compound & symmetry & method & formation energy [eV/atom] \\
\hline
sodium hexafluorophosphate & P3̄1c & r²SCAN & -2.96 \\
BaRuH₈ (barium ruthenium hydride) & Cmcm & r²SCAN & -0.30 \\
S8O & Cm & r2SCAN+D4 & -0.10 \\
K₂LiScF₆ (potassium lithium scandium fluoride) & P4/mmm & r2SCAN0 & -3.63 \\
Tl₂ReI₆ (thallium rhenium iodide) & Fm3̄m & r2SCAN+rVV10 & -0.34 \\
TiPt₈ intermetallic & I4/mmm & GGA-PBE & -0.45 \\
PtPoO₄ & P2/c & r2SCAN+rVV10 & -0.83 \\
Co₂SiSe₄ & Pban & r2SCAN+rVV10 & -0.33 \\